Computed values

* PF₃/Pt(111), slab cell with a surface area of 1.29 nm²: rev-vdW-DF2 (remark: a forced packing, past saturation) work function (6.2 per nm²) 5.96 eV, mean Bader charge per adsorbate (6.2 per nm²) 0.21 e, work function (7.0 per nm²) 5.88 eV, mean Bader charge per adsorbate (7.0 per nm²) 0.20 e
* initially bare TiN(100) after substitution of 5.6 N per nm², each by 3 F, 0.71 nm² slab cell: rev-vdW-DF2//r²SCAN+rVV10 (remark: a rebuilt layer, which a real surface needn't reach) work function 5.55 eV, change in work function from the unmodified surface 2.36 eV
* initially unpassivated copper (100) surface with hydrogen adsorbed to an areal density of 15.8 atoms/nm², 1.01 nm² slab cell: rev-vdW-DF2//r²SCAN+rVV10 (remark: a rebuilt layer, which a real surface needn't reach; r2SCAN+rVV10 missed its lab check on level shifts) work function 4.89 eV, change in work function from the unmodified surface 0.13 eV
* one Re atom on free-standing pristine graphene, where it lands, in a periodic sheet of 72 atoms: r²SCAN+rVV10 work function (on the atom's side) 4.18 eV
* initially unpassivated nickel (111) surface with chlorine adsorbed to an areal density of 19.2 atoms/nm², 0.62 nm² slab cell: r²SCAN+rVV10 (remark: a lower structure may exist; a rebuilt layer, which a real surface needn't reach; this method missed its lab check on level shifts) work function 5.86 eV, change in work function from the unmodified surface 0.92 eV
* an adlayer of Cp on Co(0001), 0.85 nm² cell: rev-vdW-DF2 (remark: a forced packing, past saturation) work function (4.7 per nm²) 4.15 eV, mean Bader charge per adsorbate (4.7 per nm²) -0.49 e
* initially unpassivated ruthenium (0001) surface with bromine adsorbed to an areal density of 15.9 atoms/nm², 0.76 nm² slab cell: r²SCAN+rVV10 (remark: a rebuilt layer, which a real surface needn't reach; this method missed its lab check on level shifts) work function 6.29 eV, change in work function from the unmodified surface 1.21 eV
* Mo₂N in #141, unsupported nanowire of diameter 0.48 nm with its axis along [001], made, Mo₈N₄ per period, 12 atoms in total: PBEsol on rescaled r²SCAN geometries (remark: this method missed its lab check on elements' work functions) work function 3.58 eV
* an adlayer of N(CH3)2 on Si-terminated tetragonal MoSi2(112), 1.24 nm² cell: rev-vdW-DF2 (remark: the surface itself rearranges) work function (5.6 per nm²) 3.39 eV, mean Bader charge per adsorbate (5.6 per nm²) -0.75 e, work function (6.5 per nm²) 3.35 eV, mean Bader charge per adsorbate (6.5 per nm²) -0.75 e
* CuAl2 in I4/mcm, free-standing 0.99 nm thick (110) film, 9 atomic layers, both faces Al-terminated and cut 1.35 Å above the next Al layer, with 4.9 H atoms/nm² adsorbed in an ordered layer on the top face: r²SCAN (remark: this method missed its lab check on elements' work functions) work function (mean of the top and bottom faces) 4.40 eV
* Mo in #229, unsupported nanowire of diameter 0.6 nm with its axis along [110], made, 8 atoms per unit cell: PBEsol on rescaled r²SCAN geometries (remark: this method missed its lab check on elements' work functions) work function 4.03 eV
* Ni/Si-terminated NiSi(010) surface with an adsorbed NH₂ layer (lattice constants b < a < c), slab cell with a surface area of 1.16 nm²: rev-vdW-DF2 (remark: the surface itself rearranges; at best metastable in rev-vdW-DF2; the program warned about an electronic state; may be far too high, as forms that rebuild the surface were set aside) work function (13.9 per nm²) 2.15 eV, mean Bader charge per adsorbate (13.9 per nm²) -0.82 e
* Fe grown pseudomorphically on Co(0001), θ = 2 ML: r²SCAN+rVV10 work function 5.28 eV, shortest distance from the first layer to substrate Co 2.48 Å, Bader charge per atom of the first layer 0.07 e, magnitude of the top layer's Hirshfeld spin moment per atom 2.78 μB, top layer's d-band centre relative to the Fermi level -1.07 eV
* an adlayer of CH on Si/Ti-terminated Ti5Si3(0001), 1.44 nm² cell: rev-vdW-DF2 (remark: the program warned about an electronic state) work function (0.7 per nm²) 4.47 eV, mean Bader charge per adsorbate (0.7 per nm²) -1.40 e, work function (2.8 per nm²) 4.21 eV, mean Bader charge per adsorbate (2.8 per nm²) -1.50 e, work function (4.2 per nm²) 4.04 eV, mean Bader charge per adsorbate (4.2 per nm²) -1.57 e
* Rh(111) with an adsorbed Me-amd layer, 1.01 nm² cell, Me-amd: N,N'-dimethylacetamidinate: rev-vdW-DF2 work function (1.0 per nm²) 4.06 eV, mean Bader charge per adsorbate (1.0 per nm²) -0.23 e, work function (2.0 per nm²) 3.36 eV, mean Bader charge per adsorbate (2.0 per nm²) -0.32 e, work function (3.0 per nm²) 2.85 eV, mean Bader charge per adsorbate (3.0 per nm²) -0.36 e
* MoP in #187, freestanding 3.98 nm (0001) film, 25 atomic planes thick, molybdenum outermost on each side: PBEsol on rescaled r²SCAN geometries (remark: this method missed its lab check on elements' work functions) work function 4.17 eV